DFT results

Within PBEsol, TiNi in P2₁/m is found to have a lowest Γ-point phonon frequency excluding acoustic modes (imaginary reported as negative) of 155.0 cm^-1.
Au₂IrCd₃ in P4/mmm was studied in PBEsol, where its lowest Γ-point phonon frequency excluding acoustic modes (imaginary reported as negative) equals 46.99 cm^-1.
Within PET-OMat-S (machine-learned potential), ScCuMnGe2 in I-4m2 is found to have a lowest Γ-point phonon frequency excluding acoustic modes (imaginary reported as negative) of 96.21 cm^-1.
ZnAu2Al in P4/mmm was studied in MACE-MPA-0 (machine-learned potential), where its lowest Γ-point phonon frequency excluding acoustic modes (imaginary reported as negative) equals 18.29 cm^-1.
Zr2Co2Ni in Immm was studied in EAM (force field), where its lowest Γ-point phonon frequency excluding acoustic modes (imaginary reported as negative) equals 70.32 cm^-1.
Zn₄CdTe₅ in P3m1 ((0001)-plane biaxial strain: +2%, cell clamped out of plane) was studied in PBEsol, where its lowest Γ-point phonon frequency excluding acoustic modes (imaginary reported as negative) equals 15.50 cm^-1.
barium aluminum tantalate in Fm3̄m was studied in MACE-MPA-0+D3(BJ) (machine-learned potential), where its lowest Γ-point phonon frequency excluding acoustic modes (imaginary reported as negative) equals 137.0 cm^-1.
Within PBEsol, AlGe₂Sb in I4̄2d (+0.8% (001) biaxial strain) is found to have a lowest Γ-point phonon frequency excluding acoustic modes (imaginary reported as negative) of 57.58 cm^-1.